Sc2Co2SnSi (Fmm2, No. 42)
functional: GGA-PBE
density: 6.009 g/cm³
mean distance to the nearest neighbour: 2.549 Å
lattice constant a: 5.315 Å
lattice constant b: 8.113 Å
lattice constant c: 9.089 Å
mean distance from Sn to its 4 nearest neighbours: 2.599 Å

Hf2TiMoSi8 (P2)
functional: GGA-PBE
density: 6.700 g/cm³
mean distance to the nearest neighbour: 2.559 Å
lattice constant a: 6.062 Å
lattice constant b: 4.888 Å
lattice constant c: 6.072 Å
β of the conventional cell: 92.10 °

Al2InGaTe3Se (Immm, No. 71)
functional: r²SCAN
density: 5.757 g/cm³
mean distance to the nearest neighbour: 2.842 Å
lattice constant a: 5.844 Å
lattice constant b: 5.906 Å
lattice constant c: 11.70 Å
mean distance from In to its 6 nearest neighbours: 2.951 Å

Cd2MgHgS2Se2 (Pm)
functional: GGA-PBEsol
density: 5.344 g/cm³
mean distance to the nearest neighbour: 2.521 Å
mean distance from Mg to its 4 nearest neighbours: 2.525 Å
mean distance from Hg to its 4 nearest neighbours: 2.616 Å

Sr2TiSnO6 (I4/m, No. 87)
functional: GGA-PBEsol
density: 5.806 g/cm³
mean distance to the nearest neighbour: 2.092 Å
lattice constant a: 5.585 Å
lattice constant c: 8.030 Å
mean distance from Ti to its 6 nearest neighbours: 1.955 Å
mean distance from Sn to its 6 nearest neighbours: 2.054 Å

Sb4AsPS4 (Cm)
functional: GGA-PBEsol
density: 5.262 g/cm³
mean distance to the nearest neighbour: 2.463 Å
lattice constant a: 10.52 Å
lattice constant b: 3.925 Å
lattice constant c: 12.08 Å
β of the conventional cell: 114.1 °

K4Na2Al2AsP3 (Cm, No. 8)
functional: GGA-PBE
density: 2.229 g/cm³
mean distance to the nearest neighbour: 2.813 Å
lattice constant a: 16.24 Å
lattice constant b: 6.368 Å
lattice constant c: 6.702 Å
β of the conventional cell: 114.2 °

Ga3AsN2 (I-4m2)
functional: GGA-PBEsol
density: 5.936 g/cm³
mean distance to the nearest neighbour: 2.067 Å
lattice constant a: 3.463 Å
lattice constant c: 14.56 Å
mean distance from N to its 4 nearest neighbours: 2.011 Å
mean distance from As to its 4 nearest neighbours: 2.353 Å

Nb4Zn2AgAl6Si3 (Pmm2)
functional: GGA-PBEsol
density: 5.801 g/cm³
mean distance to the nearest neighbour: 2.624 Å
lattice constant a: 3.705 Å
lattice constant b: 7.572 Å
lattice constant c: 8.739 Å
mean distance from Zn to its 12 nearest neighbours: 2.775 Å

Ti2Pt2SnPb (P-4m2)
functional: GGA-PBEsol
density: 11.28 g/cm³
mean distance to the nearest neighbour: 2.678 Å
mean distance from Sn to its 4 nearest neighbours: 2.658 Å
mean distance from Pb to its 4 nearest neighbours: 2.717 Å

MgCdS2O8 (Amm2)
functional: r²SCAN
density: 3.872 g/cm³
mean distance to the nearest neighbour: 1.581 Å
lattice constant a: 6.550 Å
lattice constant b: 6.555 Å
lattice constant c: 6.569 Å
mean distance from Mg to its 6 nearest neighbours: 2.153 Å

HfTi2GeO8 (Pm, No. 6)
functional: GGA-PBEsol
density: 3.875 g/cm³
mean distance to the nearest neighbour: 1.842 Å
lattice constant a: 5.952 Å
lattice constant b: 3.772 Å
lattice constant c: 9.066 Å
β of the conventional cell: 91.49 °

Fe4NiPd3B8 (Cm)
functional: GGA-PBE
density: 8.082 g/cm³
mean distance to the nearest neighbour: 1.982 Å
lattice constant a: 8.132 Å
lattice constant b: 6.280 Å
lattice constant c: 5.535 Å
β of the conventional cell: 90.56 °

Sc2AlCu (P4/mmm, No. 123)
functional: GGA-PBE
density: 4.026 g/cm³
mean distance to the nearest neighbour: 2.891 Å
mean distance from Cu to its 8 nearest neighbours: 2.891 Å
mean distance from Al to its 8 nearest neighbours: 2.891 Å

ordered Si2.5Ge0.5N4 (R-3m, No. 166)
functional: GGA-PBE
density: 4.414 g/cm³
mean distance to the nearest neighbour: 1.828 Å
lattice constant a: 5.563 Å
lattice constant c: 13.69 Å
mean distance from Si to its 4 nearest neighbours: 1.856 Å
mean distance from Ge to its 4 nearest neighbours: 1.966 Å

γ-germanium nitride (Fd-3m, No. 227)
functional: GGA-PBE
density: 6.332 g/cm³
mean distance to the nearest neighbour: 1.945 Å
lattice constant a: 8.314 Å
mean distance from Ge to its 4 nearest neighbours: 1.981 Å
observed: density 6.57 g/cm³ (γ, spinel), a = 8.213 Å (γ, spinel)

tellurium disulfide (C2, No. 5)
functional: PBE+D3(BJ)
density: 4.306 g/cm³
mean distance to the nearest neighbour: 2.238 Å
lattice constant b: 3.969 Å
lattice constant c: 4.982 Å
β of the conventional cell: 90.89 °
mean distance from S to its 2 nearest neighbours: 2.310 Å

Sb4S3Te3 (C2/m)
functional: GGA-PBEsol
density: 5.776 g/cm³
mean distance to the nearest neighbour: 2.789 Å
lattice constant a: 19.41 Å
lattice constant b: 4.078 Å
lattice constant c: 7.057 Å
β of the conventional cell: 96.00 °

Na4TeSeO6 (P3, No. 143)
functional: GGA-PBEsol
density: 3.693 g/cm³
mean distance to the nearest neighbour: 1.999 Å
lattice constant a: 5.665 Å
lattice constant c: 6.382 Å
mean distance from Te to its 3 nearest neighbours: 1.880 Å
mean distance from Se to its 3 nearest neighbours: 1.710 Å

HfSnSeS3 (C2/m, No. 12)
functional: r2SCAN+D3(BJ)
density: 5.503 g/cm³
mean distance to the nearest neighbour: 2.563 Å
lattice constant a: 12.92 Å
lattice constant b: 7.333 Å
lattice constant c: 6.021 Å
β of the conventional cell: 91.76 °

Si2GeC (P-4m2, No. 115)
functional: GGA-PBEsol
density: 3.921 g/cm³
mean distance to the nearest neighbour: 2.061 Å
mean distance from C to its 4 nearest neighbours: 1.978 Å
mean distance from Ge to its 4 nearest neighbours: 2.311 Å

AlInGa4P3As3 (P1, No. 1)
functional: GGA-PBEsol
density: 4.598 g/cm³
mean distance to the nearest neighbour: 2.401 Å
lattice constant a: 6.882 Å
lattice constant b: 6.884 Å
lattice constant c: 6.887 Å
mean distance from In to its 4 nearest neighbours: 2.561 Å

ordered Ge0.5Si0.5N (I-42d, No. 122)
functional: GGA-PBE
density: 4.329 g/cm³
mean distance to the nearest neighbour: 1.915 Å
lattice constant a: 5.075 Å
lattice constant c: 7.670 Å
mean distance from Ge to its 4 nearest neighbours: 2.405 Å

Ba3CaZr4O12 (P-42m, No. 111)
functional: r²SCAN
density: 5.786 g/cm³
mean distance to the nearest neighbour: 2.222 Å
lattice constant a: 5.867 Å
lattice constant c: 8.413 Å
mean distance from Ba to its 12 nearest neighbours: 2.969 Å
mean distance from Ca to its 12 nearest neighbours: 2.912 Å